First-principles data

[r2SCAN on HSE06 geometries] rutile GeO2, missing Ge atom, charge -2, spin 1, about Ci symmetry, nucleus: O with 3 Ge at 1.88 to 1.93 Å, 2.48 Å from the atom with the most spin, mean of 2 alike: ¹⁷O quadrupole coupling constant = 6.63 MHz, ∫(ρ↑ − ρ↓) dV over the atom's Voronoi cell = 0.084 electrons
[r²SCAN] amorphous In-Zn-O with In:Zn = 1:3, Zn atom (bonded to 4 O; 2.62 Å from the defect) at interstitial H (charge +1; as a hydroxyl; nearest metals Zn at 2.5 Å, Zn at 2.5 Å, Zn at 2.5 Å, Zn at 2.6 Å and Zn at 2.7 Å) (remark: such values missed their lab check; a learned potential made the glass; the sign means little, as η is near 1): ⁶⁷Zn quadrupolar coupling constant C_Q = 18.1 MHz, electric-field-gradient (EFG) asymmetry η = 0.96
[DD-PBE0 on HSE06 geometries] diamond (C), O–vacancy pair (V_C–O_C), charge 0, spin 1, about C3v symmetry, nucleus: C with 4 C at 1.49 to 1.55 Å, 1.49 Å from the atom with the most spin, mean of 3 alike: isotropic ¹³C hyperfine coupling constant = -9.23 MHz, dipolar ¹³C hyperfine coupling constant T (A∥ = a_iso + 2T) = 0.65 MHz, ∫(ρ↑ − ρ↓) dV over the atom's Voronoi cell = -0.006 electrons
[r2SCAN+rVV10] β-Si3N4(0001) with 6.0 × 10¹⁴ NH2/cm² and 6.0 × 10¹⁴ NH/cm², etch step (*N)2(*NH)GeF + H2O(g) → (*N)2GeF(OH)···*NH2 (H2O adding across the Ge-N back bond (to *NH); Ge in place of the reacting Si atom), 1.50 nm² slab model: change in outward dipole moment per cell from the initial surface to the adsorbed products = 0.03 e Å
[transition-state theory on r2SCAN+rVV10] a-Al2O3 (7.2 OH/nm²), reaction O-H* + MoO2Cl2 → O-MoO2Cl* + HCl at a full inhibitor layer of pyrrole (bound by pyrrole + OH* → C4H4N* + H2O; 2.7 per nm²), less one molecule per cell,, 1.11 nm² periodic slab, gas held at 10 Pa (remark: not checked against measurements; no saddle was found; one patch of a glass that a learned potential made; the products lie above the transition state; the slab has a lower form; with estimated vibrations): log10 of the reactive sticking coefficient at 400 °C = -1.0
[PBE0-D3(BJ) on r2SCAN+rVV10 geometries] amorphous phosphosilicate with a 1:8 phosphorus-to-silicon atom ratio (represented by Si32P4O74), reaction Si-O + H2O → Si-OH + H-O of one molecule with one Si-O bond, mean value for 3 representative bonds (remark: barely checked against measurements; the glass is a bond-switching model; probably about 0.2 eV too low, to judge by coupled cluster on molecules): energy barrier relative to the most stable pre-reaction complex at the bond = 1.80 eV
[PBEsol on rescaled r2SCAN geometries] Ru in P63/mmc, isolated [0001] nanowire with a diameter of 0.64 nm, made, 10 atoms/cell, 300 K, I ∥ wire axis (remark: not checked against measurements): G_ball (ΔE_F = -0.2 eV) = 3.77 G₀, G_ball (ΔE_F = -0.1 eV) = 4.68 G₀, G_ball (ΔE_F = +0.1 eV) = 4.59 G₀, G_ball (ΔE_F = +0.2 eV) = 5.02 G₀
[HISS] O interstitial near the amorphous Al2O3/amorphous InGa3Zn2O8 interface, amorphous Al2O3 layer, 2.9 Å away from interface 2, bonded to 2 oxygen when the charge is +2 and to 3 aluminum when it is -2, Fermi level at the top of the valence band of amorphous InGa3Zn2O8, with respect to O2 molecules (remark: one site in one model; not checked against measurements): ΔE_f, charge state +2 = -1.64 eV, ΔE_f, charge state +1 = -1.01 eV, ΔE_f, charge state 0 = 1.19 eV, ΔE_f, charge state -1 = 4.17 eV, ΔE_f, charge state -2 = 6.85 eV